silicon-I, gold–germanium complex (Au<sub>Si</sub>–Ge<sub>Si</sub>), charge 0, spin 3/2, about C3v symmetry, nucleus: Si with 3 Si at 2.35 Å and 1 Ge at 2.38 Å, 3.96 Å from the atom with the most spin, mean of 3 alike by HSE06 (remark: the ground state is unsure; the isotropic part lacks core polarization) => ²⁹Si Fermi contact term -3.12 MHz, anisotropic part b of the silicon-29 hyperfine interaction (where A∥ = a + 2b) -1.53 MHz
TaN (space group P-6m2), Cl trapped at a vacancy of Ta, Cl next to 6 N and 7 Ta by r²SCAN+rVV10 on rescaled r²SCAN geometries (remark: not checked against measurements; the small cell strains the interstitial, raising its energy) => E<sub>b</sub> of interstitial Cl to the vacancy (no ZPE, E<sub>b</sub> > 0 for attraction) 5.91 eV, Cl–vacancy binding energy (relative to interstitial Cl, positive for attraction, with r2SCAN ZPE correction) 5.94 eV
In-Ga-Zn oxide (amorphous, 1:3:6 metal atomic ratio), O atom (bonded to 3 In and 1 Zn; 3.78 Å from the defect) at an O vacancy holding one H (charge -1; as H on metal; the missing O was bonded to 1 Ga and 3 Zn; nearest metals Zn at 1.5 Å, Ga at 1.7 Å, Zn at 2.0 Å, Zn at 2.3 Å and Ga at 3.4 Å) by HSE06 on r²SCAN geometries (remark: such values missed their lab check; a learned potential made the glass; metals trap two of the electrons, and in HSE06 such forms are almost never as stable as charge +1) => NQCC C_Q for ¹⁷O 4.14 MHz
amorphous Ga-Zn oxide (Ga:Zn = 5:1), O atom (bonded to 2 Ga and 1 Zn at 1.83 to 1.98 Å), defect-free, quenched sample 5 by HSE06 on r²SCAN geometries (remark: such values missed their lab check; a learned potential made the glass) => NQCC C_Q for ¹⁷O 5.64 MHz
the aqueous conversion of [VO(C2H4NO2)(H2O)3]⁺ (distorted octahedral, doublet, ligand bound by 1 amine N and 1 carboxyl O) to [VO(C2H4NO2)(H2O)2]⁺ (square pyramidal, doublet, ligand bound by 1 amine N and 1 carboxyl O), balanced by liquid water; ligand, in any protonation state: glycinate by ωB97M-V/SMD//B3LYP-D4 with no outer waters (remark: not checked against measurements) => standard Gibbs energy change at 25 °C 10.6 kJ mol⁻¹
a-SiO<sub>2</sub>, surface OH number density = 4.1 per nm², etch step (*O)2Si(OH)2 + HF(g) + H2O(g) → (*O)SiF(OH)2 + *OH + H2O(g) (HF breaking the Si-O back bond, with H2O as the proton's relay), at a site where one Si atom starts bonded to O at 1.60, O at 1.63, O at 1.64, O at 1.64 Å, 1.45 nm² cell by RPBE//r²SCAN+rVV10 (remark: r2SCAN+rVV10 missed its lab check on barriers; one patch of a glass that a learned potential made; one site of one small amorphous model; the surface is metastable, as it has a lower form) => activation energy from the adsorbed state 1.48 eV, energy of the TS referenced to the separated reactants 0.63 eV, reverse barrier from the adsorbed products 1.06 eV
In-Ga-Zn oxide (amorphous, 3:2:1 metal atomic ratio), O atom (bonded to 1 In, 1 Ga and 1 Zn at 1.81 to 2.13 Å), defect-free, quenched sample 7 by HSE06 on r²SCAN geometries (remark: such values missed their lab check; a learned potential made the glass) => NQCC C_Q for ¹⁷O 5.12 MHz
regular Hf-O bond near the interface of monoclinic HfO<sub>2</sub>(001) on amorphous SiO<sub>2</sub>, 0.1 Å into the monoclinic HfO2 from interface 2, total charge 0, reaction: among the atoms of Hf-O + H2, a step that breaks Si-O and H-H and forms Si-H, Si-O and O-H by r²SCAN+rVV10 (remark: one path at one site in one model; a more direct path may be much lower; not checked against measurements) => E<sub>a</sub> (forward) 2.19 eV, reverse energy barrier 0.79 eV
planar-constrained hexagonal h-Zn<sub>0.67</sub>Mg<sub>0.33</sub>O doped with In on 4.17% of cation sites and charge-balanced by 2.08% cation vacancies, stress-free, one quasi-random Zn29Mg16In2O48 cell by r2SCAN (remark: not checked against measurements) => relative energy with respect to the wurtzite phase 26.3 meV per formula unit
solid Mg(C11H25N2Si)2 (C11H25N2Si has SMILES CC(C)[N-][Si](C)(C)CN1CCCCC1), molecular crystal, space group P21/c, 4 formula units per primitive cell by rev-vdW-DF2 => Mg-N bond length (avg.) 2.118 Å, minimum intermolecular H–H distance 2.11 Å, intermolecular d<sub>min</sub>(C···H) 2.68 Å, minimum intermolecular C–C distance 3.74 Å
orthorhombic antimony selenide (space group Pnma), oxygen in an interstitial position by DD-RSH-CAM (remark: a lower state may be missing; this method missed its lab check) => trap level E<sub>t</sub> − E<sub>v</sub> (2+/0) 0.33 eV, trap depth E<sub>c</sub> − E<sub>t</sub> (2+/0) 1.04 eV, trap level E<sub>t</sub> − E<sub>v</sub> (0/2−) 0.60 eV, trap depth E<sub>c</sub> − E<sub>t</sub> (0/2−) 0.77 eV
monoclinic zirconia, carbon–germanium complex (C<sub>O</sub>–Ge<sub>Zr</sub>), charge +1, spin 1/2, on the O site with 4 Zr at a mean 2.21 Å, about C1 symmetry, nucleus: Ge with 3 O at 1.78 to 1.81 Å and 1 C at 1.90 Å, part of the defect, 1.9 Å from the atom with the most spin by PBEsol on HSE06 geometries (remark: this charge is never the stable one) => ⁷³Ge NQCC (eQV_zz/h) 71.5 MHz, Voronoi spin population of the atom 0.014 electrons